Calculated properties

1. Hg5SeTe4 in Cm, +1% biaxial strain in the (001) plane: Stillinger-Weber (force field) strain energy per atom 1.125 meV atom⁻¹, mean in-plane normal stress in the tension-positive convention 0.558 GPa
2. Hf₂ZrSSe₅ in No. 156, (0001) biaxial strain, ε = +0.8%: PBE+D3(BJ) strain energy per atom 1.336 meV atom⁻¹, mean in-plane normal stress in the tension-positive convention 1.103 GPa
3. BaSrZr₂O₆ in No. 123, (001) biaxial strain, ε = +2.4%: DFT (r2SCAN) strain energy per atom 17.51 meV atom⁻¹, mean in-plane normal stress in the tension-positive convention 7.898 GPa
4. In₃GaP₃Sb in No. 6, -1% strain applied along the [010] axis: DFT (PBEsol) strain energy per atom 0.726 meV atom⁻¹, σ (uniaxial, tension positive) -0.848 GPa
5. Sb₂Te₃ (antimony(III) telluride), sheet, +6% in-plane biaxial strain: PBE+D3 strain energy per atom 51.72 meV atom⁻¹, average in-plane stress σ_2D (+ tensile, − compressive) 3.866 N/m
6. GaAl₃As₃Sb in No. 8, [001], [010] shear strain component = +1.5%: PET-OMAD-S (machine-learned potential) strain energy per atom 0.594 meV atom⁻¹, shear component of the stress tensor 0.543 GPa
7. Mo₂Se₃Te in No. 44, +1.5% biaxial strain in (010), no Poisson relaxation: PBE+D3(BJ) strain energy per atom 5.546 meV atom⁻¹, mean in-plane normal stress in the tension-positive convention 2.904 GPa
8. MnNiF₄ in No. 65, (001) biaxial strain, ε = -1%: PET-OMat-S (machine-learned potential) strain energy per atom 1.136 meV atom⁻¹, mean in-plane normal stress in the tension-positive convention -1.462 GPa
9. MgZn3O4 in P3m1, -2% biaxial strain in the (0001) plane: rigid-ion Morse (force field) strain energy per atom 5.525 meV atom⁻¹, mean in-plane normal stress in the tension-positive convention -3.905 GPa
10. Na₆S₅O in No. 143, -1% strain applied along the [11̄00] axis: WC strain energy per atom 0.248 meV atom⁻¹, σ (uniaxial, tension positive) -0.372 GPa
11. HfZr₂Se₆ in No. 12, +2.4% strain applied along the [100] axis: SevenNet-l3i5+D3(BJ) (machine-learned potential) strain energy per atom 3.574 meV atom⁻¹, σ (uniaxial, tension positive) 1.964 GPa
12. YAlO₃ (yttrium orthoaluminate) in No. 74, (001) biaxial strain, ε = +1%: MACE-MPA-0 (machine-learned potential) strain energy per atom 2.134 meV atom⁻¹, mean in-plane normal stress in the tension-positive convention 3.233 GPa
13. PtPdNi₂Ge₄ in No. 6, +2% biaxial strain in (001), no Poisson relaxation: SevenNet-l3i5 (machine-learned potential) strain energy per atom 10.66 meV atom⁻¹, mean in-plane normal stress in the tension-positive convention 5.341 GPa
14. Hf₃ZrN₂ in No. 38, (001) biaxial strain, ε = -1%: PET-OMAD-S (machine-learned potential) strain energy per atom 3.885 meV atom⁻¹, mean in-plane normal stress in the tension-positive convention -4.151 GPa
15. MgZn4O5 in Imm2, +2.4% uniaxial strain along [010]: PET-MAD-S 1.6 (machine-learned potential) strain energy per atom 2.323 meV atom⁻¹, σ (uniaxial, tension positive) 2.552 GPa
16. BiSb₃S₆, sheet, +1.6% in-plane biaxial strain: PBE+D3(BJ) strain energy per atom 3.567 meV atom⁻¹, average in-plane stress σ_2D (+ tensile, − compressive) 1.256 N/m
17. Cd2MnZnTe4 in Cm, +1% uniaxial strain along [100]: SevenNet-0+D3(BJ) (machine-learned potential) strain energy per atom 0.340 meV atom⁻¹, σ (uniaxial, tension positive) 0.351 GPa
18. rhombohedral germanium monotelluride, (0001) biaxial strain, ε = +1.6%: DFT (PBE) strain energy per atom 3.577 meV atom⁻¹, mean in-plane normal stress in the tension-positive convention 1.354 GPa
19. AlBNAs in No. 187, (0001) biaxial strain, ε = -0.5%: PET-OMat-S+D3(BJ) (machine-learned potential) strain energy per atom 1.280 meV atom⁻¹, mean in-plane normal stress in the tension-positive convention -2.711 GPa
20. InGaSe2 in R3m, -0.8% biaxial strain in the (0001) plane: PBE+D3(BJ) strain energy per atom 1.048 meV atom⁻¹, mean in-plane normal stress in the tension-positive convention -0.739 GPa
21. Mo₆CoAg in No. 200, (001) biaxial strain, ε = -0.8%: SevenNet-l3i5 (machine-learned potential) strain energy per atom 2.713 meV atom⁻¹, mean in-plane normal stress in the tension-positive convention -3.593 GPa
22. SnGe₃ in No. 8, [001], [100] shear strain component = +4.5%: SevenNet-l3i5 (machine-learned potential) strain energy per atom 3.119 meV atom⁻¹, shear component of the stress tensor 0.828 GPa
23. MgIn₂HfO₆ in No. 164, +2.25% strain applied along the [112̄0] axis: PET-MAD-S 1.6 (machine-learned potential) strain energy per atom 2.679 meV atom⁻¹, σ (uniaxial, tension positive) 2.999 GPa
24. In₂PAs in No. 115, +1.6% biaxial strain in (110), no Poisson relaxation: DFT-LDA strain energy per atom 5.415 meV atom⁻¹, mean in-plane normal stress in the tension-positive convention 2.053 GPa